Simulation summary

Formula & Space group & System & Functional & Remark & Density of electronic states g(E) within roughly 0.4 eV on either side of the Fermi level [states/eV per atom] & Largest normal-mode wavenumber at the simulation cell's Brillouin-zone center [cm⁻¹] & Highest spin magnetic moment among all atomic sites [Bohr magnetons] & Strain-induced change in total energy [meV/atom] & Uniaxial tensile stress (negative in compression) [GPa] \\
\hline
FeBe$_3$ & P4/mmm, no. 123 & uniaxial strain ∥ [110]: +1.6% & r²SCAN & not the ground state & 0.336 & 613.9 & 1.722 & 1.572 & 3.658 \\